* clean (110) surface of InAs, surface As atom (bonded to H and 3 In; 0.4 Å below the adsorbate-free surface's top heavy atom) beside the adsorbed product of the step H2O → OH* + H* (H2O dissociates at a bond to H), adsorbate coverage of 0.64 per nm²: HSE06 ΔSCF on r2SCAN+rVV10 geometries (remark: its lab check passed, but had no case like this; the product may have lower forms) binding energy offset of the arsenic 3d5/2 photoemission peak from the substrate's own peak 0.59 eV
* clean β-Si3N4(0001) slab, As atom (bonded to 3 H, and to Si of the surface) of intact adsorbed AsH3, adsorbate coverage of 0.67 per nm²: r2SCAN ΔSCF on r2SCAN+rVV10 geometries (remark: not checked against measurements; the surface is metastable, as it has a lower form; at best metastable, as a reacted form is lower) As 3d5/2 BE shift from As with 3 bonded H neighbors in AsH3 vapor 0.32 eV, As 3d5/2 CLS in the initial-state approximation, relative to As bonded to 3 H in an isolated AsH3 molecule 2.24 eV, screening contribution to the As 3d5/2 binding energy shift with respect to As bound to 3 H atoms in gaseous AsH3 -1.92 eV